polar orthorhombic (Pca21) Hf0.5Zr0.5O2 with Sc on 3.12% of the cation sites and F on 1.56% of the anion sites, zero external stress, random alloy modelled by one Zr16Hf15ScO63F SQS by r2SCAN+rVV10 -> effective CN of Sc 6.8, mean interatomic distance from Sc to its bonded neighbors 2.146 Å, effective CN of Hf 6.8, mean interatomic distance from Hf to its bonded neighbors 2.132 Å, effective CN of Zr 6.8, mean interatomic distance from Zr to its bonded neighbors 2.145 Å